Computed values

compound & space group & case & theory & remark & chlorine adsorption energy ΔE_ads per adatom (referenced to ½ Cl₂, negative if favorable, without zero-point correction) [eV] \\
\hline
Cu & Fm-3m & free-standing 1.07 nm thick (100) film, 6 atomic layers, with 7.8 Cl atoms/nm² adsorbed in an ordered layer on the top face & RPBE on rescaled r2SCAN geometries & not checked against measurements & -1.62 \\